DFT results

| Formula | Symmetry | Method | Result |
|---|---|---|---|
| Al<sub>3</sub>Au<sub>2</sub>PtTi<sub>2</sub>Hf | Amm2 | r²SCAN | density of states within about 0.2 eV of the Fermi level 0.386 states/eV per atom |
| CdLiPO<sub>4</sub> | I-4 | WC | calculated band gap 3.3 eV |